DFT results

Within HSE06, La on Zr's site next to interstitial H in ZrSiO4 [I41/amd] (charge +2, spin 1, about C1 symmetry, nucleus: Zr with 8 O at 2.05 to 2.31 Å, 8.31 Å from the atom with the most spin) (remark: the defect's images may have set the spin's place) is found to have a quadrupole coupling eQVzz/h of ⁹¹Zr of -27.1 MHz, a field-gradient asymmetry η of 0.88, a net spin on the atom (in its Voronoi cell) of -0.014 electrons, a net s spin on the atom (in its PAW sphere) of -0.002 electrons, a net p spin on the atom (in its PAW sphere) of -0.001 electrons and a net d spin on the atom (in its PAW sphere) of -0.010 electrons.
Within HSE06, Hf on Al's site next to Zr on Al's site in α-Al2O3 [R-3c] (charge -1, spin 1/2, about C1 symmetry, nucleus: Zr with 6 O at 2.08 to 2.23 Å, part of the defect and with the most spin) (remark: not checked against measurements) is found to have a quadrupole coupling eQVzz/h of ⁹¹Zr of 31.8 MHz and a field-gradient asymmetry η of 0.69.
Within r²SCAN on HSE06 geometries, substitutional Cr on the Zr site (CrZr) in m-ZrO<sub>2</sub> (charge 0, spin 1, about C1 symmetry, nucleus: Zr with 7 O at 2.04 to 2.28 Å, 3.1 Å from the atom with the most spin) (remark: not checked against measurements) is found to have a quadrupole coupling eQVzz/h of ⁹¹Zr of -25.7 MHz.
Within HSE06, the La-Y pair (LaHf–YHf) in ordered Hf<sub>0.5</sub>Zr<sub>0.5</sub>O<sub>2</sub> [Pc] (polar orthorhombic phase, Hf and Zr in alternate (001) planes, charge -1, spin 1/2, about C1 symmetry, nucleus: Zr with 7 O at 2.04 to 2.30 Å, 4.04 Å from the atom with the most spin) (remark: this charge is never the stable one) is found to have a quadrupole coupling eQVzz/h of ⁹¹Zr of 23.4 MHz, a field-gradient asymmetry η of 0.55, a net spin on the atom (in its Voronoi cell) of 0.008 electrons, a net s spin on the atom (in its PAW sphere) of 0.002 electrons, a net p spin on the atom (in its PAW sphere) of 0.003 electrons and a net d spin on the atom (in its PAW sphere) of 0.002 electrons.
S on O's site next to Zr on Si's site in α-quartz SiO2 [P3221] (charge -1, spin 1/2, about C1 symmetry, nucleus: Zr with 3 O at 1.97 to 2.00 Å and 1 S at 2.47 Å, part of the defect and with the most spin) was studied in r²SCAN on HSE06 geometries (remark: not checked against measurements), where its quadrupole coupling eQVzz/h of ⁹¹Zr equals -48.6 MHz.